Simulation summary

DFT-PBE predicts that Zn3Ga2O6 (space group R3m) (+2% biaxial strain in the (0001) plane, other dimensions held) has an E(ε) − E(0) of 9.244 meV per atom and an avg. in-plane stress (+ = tension) of 6.404 GPa.

PET-OMAD-S (machine-learned potential) predicts that molybdenum monophosphide (space group P6₃/mmc) (-1.5% axial strain in the [11̄00] direction) has an E(ε) − E(0) of 2.130 meV per atom and a uniaxial stress (tension positive) of -3.267 GPa.

PET-OMat-S (machine-learned potential) predicts that ordered Ge₀.₂Si₀.₈ (space group Cm) (+1% equibiaxial strain in (100), other strain components zero) has an E(ε) − E(0) of 2.624 meV per atom and an avg. in-plane stress (+ = tension) of 1.954 GPa.

DFT-PBE gives α-CdSO4 (space group Pmn21) (+3% biaxial strain in the (001) plane, other dimensions held) an E(ε) − E(0) of 9.784 meV per atom and an avg. in-plane stress (+ = tension) of 3.670 GPa.